Calculated properties

1. low-density amorphous structure of InGaZnO4 at 5.53 grams per cubic centimetre, Zn atom (bonded to 4 O; 2.77 Å from the defect) at an O vacancy (charge +2; the missing O was bonded to 2 In and 1 Zn; nearest metals Zn at 2.8 Å, In at 2.9 Å, Zn at 3.2 Å, In at 3.3 Å and Ga at 3.6 Å): r2SCAN meta-GGA (remark: not checked against measurements; a learned potential made the glass; without the cell's charged background, about 0.2 eV higher per unit of positive charge; with the core hole its sign may differ) Zn 1s binding energy shift in the initial-state approximation, relative to the Zn mean in the pristine film 0.27 eV, initial-state chemical shift of the Zn 1s XPS binding energy from the same atom's defect-free value 0.29 eV
2. model native oxide of Cu: Cu2O(100), bridging OH coverage 5.6 per nm², reaction HfCp(NMe2)3 → Hf(C5H5)(NMe2)2* + NMe2* (with further changes of bonds; HfCp(NMe2)3 = (cyclopentadienyl)tris(dimethylamido)hafnium), 1.43 nm² cell, gas at 10 Pa: transition-state theory on optB88-vdW//r²SCAN+rVV10 (remark: r2SCAN+rVV10 missed its lab check on sticking probabilities; a lower path may exist; with estimated vibrations) log10 of the surface reaction rate constant relative to the adsorbed state, k in s⁻¹, T = 250 °C 4.7
3. pristine W(110), reaction [C4H9N]H* + HfCp(NMe2)3 → [C4H9N]Hf(C5H5)(NMe2)2* + HNMe2 (HfCp(NMe2)3 = (cyclopentadienyl)tris(dimethylamido)hafnium) at a full inhibitor layer of butylamine (bound by BuNH2 → C4H10N* + ½ H2; 6.1 per nm²), 1.48 nm² cell: rev-vdW-DF2//r²SCAN+rVV10 (remark: not checked against measurements; from a constrained structure, not a true saddle) transition-state energy relative to the separated reactants 12.23 eV, activation energy from the adsorbed state 12.76 eV
4. H-covered Ge(110), reaction H* + H* → H2(g) (recombinative desorption) at two bonded surface atoms (Ge-H and Ge-H), 1.36 nm² cell: HSE06-D3(BJ)//r²SCAN+rVV10 with a CCSD(T) cluster correction (remark: r2SCAN+rVV10 missed its lab check on barriers) barrier height 2.70 eV, Eb,rev referenced to the adsorbed products 1.32 eV
5. pristine Ru(0001), bis(ethylcyclopentadienyl)ruthenium adsorbed on a full inhibitor layer of HCOOH (bound by HCOOH → CHO2* + ½ H2; 7.6 per nm²), less one molecule per cell,, 1.57 nm² cell: rev-vdW-DF2//r²SCAN+rVV10 (remark: not checked against measurements) E_ads of the molecule (negative = bound) -0.74 eV
6. fluorinated (-111) surface of monoclinic HfO2 with 18.3 F atoms per nm², reacted F2 (split into 2 × F (on Hf)), coverage 0.76 per nm²: r²SCAN on r²SCAN+rVV10 geometries (remark: the surface is metastable, as it has a lower form; other products may be lower) adsorbate-induced vacuum level shift relative to the adsorbate-free surface -0.61 eV
7. sinoite (Si2N2O), V_N–V_Si pair, charge +1, spin 1, about C1 symmetry, nucleus: Si with 1 O at 1.62 Å and 3 N at 1.72 to 1.74 Å, 1.72 Å from the atom with the most spin, mean of 2 alike: HSE06 hybrid DFT (remark: the isotropic part lacks core polarization) isotropic hyperfine interaction with the ²⁹Si nucleus 15.7 MHz, silicon-29 dipolar hyperfine coupling constant (A∥ − A_iso)/2 -0.30 MHz
8. Mo3 adsorbed on single-layer 1T-HfS2, lowest form found, unreacted with the surface: rev-vdW-DF2 (remark: the same calculation in r2SCAN+rVV10 missed its lab check; rests on an intact structure that is metastable against reacting with the surface) energy released per atom when isolated adatoms aggregate into the cluster (positive if exothermic) 0.05 eV, ΔE for detaching one adatom to infinite separation on the surface 0.76 eV, E/atom above the bulk metal 2.62 eV, per-atom atomization energy of the supported cluster, to free atoms and the bare surface 4.14 eV
9. β-SiC, point defect Fe_i, charge +2, no free-carrier scattering: r²SCAN + T-matrix and Boltzmann transport (remark: this method missed its lab check on dopants that give free carriers; the defect's scattering is probably a little low; may not be converged in the phonon mesh) defect concentration for a 10% reduction in lattice thermal conductivity at 300 K 6.8e+18 per cm³, defect concentration for a 50% reduction in lattice thermal conductivity at 300 K 1e+20 per cm³
10. dissociation of adsorbed H2 into 2 adsorbed H atoms on Mo(321) at a C precoverage of 7.2 nm⁻², 1.11 nm² cell: r²SCAN+rVV10//rev-vdW-DF2 (remark: the same calculation in rev-vdW-DF2 missed its lab check on clean surfaces' barriers; the surface itself rearranges; the clean surface's value is doubtful) transition-state energy relative to that on the clean surface, both referenced to the gas phase 0.01 eV
11. the gas-phase reaction Zn(C2H5)I → Zn(C2H5) + I: rev-vdW-DF2//PBE0-D3(BJ) (remark: not checked against measurements) ΔrH(298 K) 312.1 kJ/mol
12. unsupported (111) nanosheet comprising 5 cationic layers of m-ZrO2 (P21/c), 2×1 cell, bare: LDA on r²SCAN+rVV10 geometries (remark: not checked against measurements) E_surf (mean of both faces) 1.52 J/m2, E − E(bulk monoclinic P21/c) 468.2 meV per cation, size of the vacuum-level shift from one face to the other 0.00 eV